the tetragonal Ga₂Te₅(121)/cubic ZnS(110) heterojunction was studied in r²SCAN+rVV10 with HSE06 band edges, where its valence offset (film less substrate) equals 0.885 eV and its conduction offset (film less substrate) equals -1.02 eV.
Within r²SCAN+rVV10 with HSE06 band edges, the orthorhombic AlTaO₄(010)/tetragonal GeO₂(100) heterojunction, fit 2 is found to have a valence offset (film less substrate) of 1.42 eV and a conduction offset (film less substrate) of 2.66 eV.
Within r²SCAN+rVV10 with HSE06 band edges, P-4m2 InGaAs2(100) [zincblende (110)] on C2/m SrBi2O4(100), fit 2 is found to have a valence offset (film less substrate) of 2.05 eV and a conduction offset (film less substrate) of -0.921 eV.
Within r²SCAN+rVV10 with HSE06 band edges, the zircon-type ZrSiO₄(110)/tetragonal FeF₂(101) heterojunction is found to have a valence offset (film less substrate) of -2.42 eV and a conduction offset (film less substrate) of 0.359 eV.
Within r²SCAN+rVV10 with HSE06 band edges, the wurtzite-derived Mg₂PN₃(100)/tetragonal SnO₂(101) heterojunction is found to have a valence offset (film less substrate) of 1.01 eV and a conduction offset (film less substrate) of 3.30 eV.
the rhombohedral Al₄C₃(0001)/monoclinic NiPS₃(001) heterojunction was studied in r²SCAN+rVV10 with HSE06 band edges, where its valence offset (film less substrate) equals 1.51 eV and its conduction offset (film less substrate) equals 0.656 eV.
the tetragonal Bi₂O₂Se(112)/monoclinic TiS₃(101) heterojunction was studied in r²SCAN+rVV10 with HSE06 band edges, where its valence offset (film less substrate) equals 0.226 eV and its conduction offset (film less substrate) equals 0.0881 eV.
the orthorhombic SnS(100)/trigonal AgScSe₂(101̄0) heterojunction was studied in r²SCAN+rVV10 with HSE06 band edges, where its valence offset (film less substrate) equals 0.339 eV and its conduction offset (film less substrate) equals 0.218 eV.
Within r²SCAN+rVV10 with HSE06 band edges, P4/mmm K2PdCl4(001) on R-3m BaTiF6(10-10) is found to have a valence offset (film less substrate) of 3.89 eV and a conduction offset (film less substrate) of 0.298 eV.
Within r²SCAN+rVV10 with HSE06 band edges, the monoclinic Te₂O₅(101̄)/SiC(110) (F4̄3m) heterojunction is found to have a valence offset (film less substrate) of -0.898 eV and a conduction offset (film less substrate) of 0.213 eV.
the cubic TlBr(110)/rhombohedral Bi₂Te₃(0001) heterojunction was studied in r²SCAN+rVV10 with HSE06 band edges, where its valence offset (film less substrate) equals -0.389 eV and its conduction offset (film less substrate) equals 1.20 eV.
Within r²SCAN+rVV10 with HSE06 band edges, the tetragonal MgF₂(100)/wolframite-type ZnWO₄(010) heterojunction is found to have a valence offset (film less substrate) of -3.22 eV and a conduction offset (film less substrate) of 2.07 eV.